[SOGGA11-X] monoclinic MgPb3S4 in C2/m, monoclinic: theoretical bandgap = 2.68 eV
[r2SCAN] Al5P3AsSb in R3m: conduction-band effective mass = 0.34 m₀